| Formula | Space group | Functional | Volume [Å3/atom] |
|---|---|---|---|
| Ta$_2$Pd | No. 129 | r2SCAN+rVV10 | 16.8 |